formula  functional  remark  result
a single Co adatom on Ir(111)  PBEsol  the same calculation in r2SCAN+rVV10 missed its lab check on barriers  adatom migration barrier for hopping in the most favourable direction 0.291 eV
isolated Ru adatom on a pseudomorphic Nb monolayer on Mo(110)  PBEsol  not checked against measurements; the added element's arrangement is assumed  adatom migration barrier for hopping in the most favourable direction 0.603 eV
Rh_1 on monolayer MoS₂  HSE06//r2SCAN+rVV10  the same calculation in r2SCAN+rVV10 missed its lab check on barriers  adatom migration barrier for hopping in the most favourable direction 0.666 eV
a single Co adatom on one layer of pseudomorphic Pd on Ru(0001)  r2SCAN+rVV10  not checked against measurements; the added element's arrangement is assumed  adatom migration barrier for hopping in the most favourable direction 0.065 eV
a single Al adatom on Co(0001)  r2SCAN+rVV10  this method missed its lab check on barriers  adatom migration barrier for hopping in the most favourable direction 0.152 eV
one platinum atom adsorbed on the bare (001) face of β-phase Mo₂N  rev-vdW-DF2  the same calculation in r2SCAN+rVV10 missed its lab check on barriers  adatom migration barrier for hopping in the most favourable direction 1.717 eV; hopping barrier in the direction with the second-lowest diffusion barrier 1.750 eV
single adatom of Mo on Cu(111) with one quarter of its top-layer sites taken by Sn  PBEsol  not checked against measurements; functionals disagree on its spin; the added element's arrangement is assumed  adatom migration barrier for hopping in the most favourable direction 0.442 eV
single adatom of Mo on W(110) with one quarter of its top-layer sites taken by Au  RPBE  not checked against measurements; the added element's arrangement is assumed  adatom migration barrier for hopping in the most favourable direction 1.734 eV; activation barrier for atomic exchange between the adatom and the surface layer 0.866 eV
isolated Zn adatom on the clean, Ti-terminated TiN(111) surface  r2SCAN+rVV10  this method missed its lab check on barriers; the program warned about an electronic state; the slab's magnetism may be an artefact  adatom migration barrier for hopping in the most favourable direction 0.119 eV
single adatom of W on Ta(110) with one quarter of its top-layer sites taken by Sn  PBEsol  not checked against measurements; the added element's arrangement is assumed  adatom migration barrier for hopping in the most favourable direction 1.893 eV; activation barrier for atomic exchange between the adatom and the surface layer 0.925 eV
one Rh adatom on Rh(111) with substitutional Au at x = 0.25 in the first atomic layer  r2SCAN+rVV10  not checked against measurements; functionals disagree on its spin; the slab's magnetism may be an artefact; the added element's arrangement is assumed  adatom migration barrier for hopping in the most favourable direction 0.603 eV
a single Ni adatom on bare AlN(10-10)  rev-vdW-DF2  the same calculation in r2SCAN+rVV10 missed its lab check on barriers; functionals disagree on its spin  adatom migration barrier for hopping in the most favourable direction 0.378 eV; hopping barrier in the direction with the second-lowest diffusion barrier 1.516 eV
Pt(100) with a single Pt adatom  PBEsol  the same calculation in r2SCAN+rVV10 missed its lab check on barriers  adatom migration barrier for hopping in the most favourable direction 1.169 eV; activation barrier for atomic exchange between the adatom and the surface layer 0.460 eV
Ti(0001) with a single Ti adatom  r2SCAN+rVV10  this method missed its lab check on barriers  adatom migration barrier for hopping in the most favourable direction 0.262 eV
single tungsten adatom on a bare RuAl(110) surface  rev-vdW-DF2  the same calculation in r2SCAN+rVV10 missed its lab check on barriers  adatom migration barrier for hopping in the most favourable direction 1.723 eV
single In adatom on H-terminated Si(111) (one H per surface Si atom)  r2SCAN+rVV10  this method missed its lab check on barriers; a lower site between the capping atoms may have been missed  adatom migration barrier for hopping in the most favourable direction 0.091 eV
Mo adatom on Al(110)  r2SCAN+rVV10  this method missed its lab check on barriers; the adatom is metastable, as it's lower once it enters or rearranges the surface  adatom migration barrier for hopping in the most favourable direction 0.135 eV; activation barrier for atomic exchange between the adatom and the surface layer 0.135 eV